[r2SCAN meta-GGA] amorphous HfO₂ with one added Ca atom, q = +2, average of the lowest-energy sites of the cells (remark: a learned potential made the glass): Bader charge of Ca = 1.60 e, net spin moment = 0.0 μB
[r2SCAN meta-GGA] GaN, calcium-for-gallium substitution adjacent to a nitrogen monovacancy (CaGa–VN), charge +2, atom: Ca with 3 N at 2.22 to 2.26 Å, part of the defect (remark: the vacancy's electrons may be shared out unevenly): Bader charge of Ca (ground state) = 1.43 e
[r2SCAN meta-GGA] RuSi (space group No. 221), vacancy-assisted calcium migration, Ru-site substitutional–vacancy pair, vacancy also on the Ru site: Bader charge of Ca (at the transition state) = 1.15 e, magnetic moment of Ca (at the transition state) = 0 μB, relaxation volume (at the transition state) = 17.0 Å³, shortest Ca-Si distance (at the transition state) = 2.67 Å, shortest Ca-Ru distance (at the transition state) = 2.79 Å